DFT results

trigonal GaInTe2 (P3m1, No. 156) ((0001) biaxial strain, ε = -2.4%) was studied in PET-OMat-S+D3(BJ) (machine-learned potential), where its volume equals 31.3 Å³/atom.
monoclinic Bi2Te2Se (C2/m, No. 12) was studied in optB86b-vdW, where its volume equals 32.7 Å³/atom.
orthorhombic Al3PtLa2CaGe2 (Amm2, No. 38) was studied in PBEsol, where its volume equals 21.3 Å³/atom.
monoclinic GaAlRh4Si4 (C2/m, No. 12) was studied in PBEsol, where its volume equals 14.4 Å³/atom.
Within r2SCAN, hexagonal Ga3ZnTi3Ge2 (P-62m, No. 189) is found to have a volume of 15.5 Å³/atom.
Within r2SCAN, tetragonal InAlO2 (I4mm, No. 107) is found to have a volume of 15.0 Å³/atom.
LuPt (Cmcm) was studied in r2SCAN, where its volume equals 20.8 Å³/atom.
Within r2SCAN+rVV10, tetragonal Ni2MoTi3 (P4/mmm, No. 123) is found to have a volume of 14.0 Å³/atom.